Simulation summary

compound  system  method  surface energy [J/m2]
awaruite (FeNi3)  (111) facet, 6.1 Å film  EAM (force field)  1.74